First-principles data

* amorphous Y2O3-Al2O3-HfO2 (36.1 mol% HfO2 and 25.4 mol% Al2O3, balance Y2O3): r²SCAN (remark: a learned potential made the glass) DC dielectric constant 15.7
* amorphous Si75Ta25 oxide: r²SCAN (remark: a learned potential made the glass) formation energy -2.931 eV/atom
* a-(Ga2O3)0.282(In2O3)0.244(SnO2)0.473: r²SCAN (remark: a learned potential made the glass) DC dielectric constant 13.7
* amorphous HfO2-Al2O3-TiO2-Y2O3 (27.6 mol% TiO2, 19.7 mol% Al2O3 and 11.8 mol% Y2O3, balance HfO2): r2SCAN with HSE06's shift (remark: a learned potential made the glass) calculated Tauc gap 4.30 eV, refractive index at 633 nm 2.038
* amorphous Ni41B34Co25: r²SCAN (remark: a learned potential made the glass) density ρ 7.909 g/cm3, mean coordination number 11.7, mean bond length 2.317 Å, formation energy -0.0892 eV/atom
* amorphous In2O3-SiO2-Ga2O3 (30.5 mol% SiO2 and 13.6 mol% Ga2O3, balance In2O3): r2SCAN+rVV10 (remark: a learned potential made the glass) density ρ 5.796 g/cm3, Young's modulus 96.5 GPa, average cation CN 5.16, mean bond length 2.045 Å, formation energy -2.05 eV/atom
* amorphous Si0.93Zr0.07O0.53N0.98: r²SCAN (remark: a learned potential made the glass) DC dielectric constant 8.01
* amorphous Al2O3-HfO2-ZrO2 (35.1 mol% Al2O3 and 20.3 mol% ZrO2, balance HfO2): r2SCAN+rVV10 (remark: a learned potential made the glass) density ρ 5.975 g/cm3, Young's modulus 143 GPa, average cation CN 5.50, mean bond length 1.980 Å, formation energy -3.46 eV/atom
* amorphous Al2O3-SiO2-La2O3 (39.4 mol% Al2O3 and 18.1 mol% La2O3, balance SiO2): HSE (remark: a learned potential made the glass) calculated electronic band gap taking tail states into account 5.53 eV
* amorphous As33Sb21Ga16Se30: r2SCAN+rVV10 (remark: a learned potential made the glass) density ρ 5.191 g/cm3, Young's modulus 33.4 GPa, mean coordination number 3.07, mean bond length 2.558 Å, formation energy -0.175 eV/atom
* amorphous Sb39Ge13Se48: r2SCAN+rVV10 (remark: a learned potential made the glass) density ρ 5.221 g/cm3, Young's modulus 23.1 GPa, mean coordination number 2.79, mean bond length 2.635 Å, formation energy -0.114 eV/atom
* amorphous In2O3-SnO2-GeO2-SiO2 (26.6 mol% In2O3, 22.8 mol% GeO2 and 16.5 mol% SiO2, balance SnO2): r²SCAN (remark: a learned potential made the glass) DC dielectric constant 12.8
* amorphous S73Ge27: r²SCAN (remark: a learned potential made the glass) DC dielectric constant 5.42
* amorphous Y2O3-doped SiO2 (24.2 mol% Y2O3): r²SCAN (remark: a learned potential made the glass) DC dielectric constant 8.80
* amorphous S85Ge15: HSE (remark: a learned potential made the glass) calculated E_gap (excl. tail states) 3.26 eV
* amorphous As36Se33Ge31: r2SCAN+rVV10 (remark: a learned potential made the glass) density ρ 4.755 g/cm3, Young's modulus 32.6 GPa, mean coordination number 2.98, mean bond length 2.452 Å, formation energy -0.0432 eV/atom